{"compound": "SiCl4 adsorption complex on an isolated two-dimensional MoS2 single layer", "system": "non-dissociative adsorption, θ = 0.72 nm⁻²", "method": "r2SCAN+rVV10", "minimum non-bonding separation of adsorbate Cl from surface S [angstrom]": 3.64, "maximum adsorption-induced Si–Cl bond length change [angstrom]": 0.002}
{"compound": "wurtzite AlN with In on 8.33% of the cation sites", "system": "(0001) film at -1% biaxial strain, one quasi-random Al44In4N48 cell", "method": "GGA-PBEsol", "remark": "not checked against measurements", "lattice constant a [angstrom]": 3.115, "c-axis lattice constant [angstrom]": 5.078}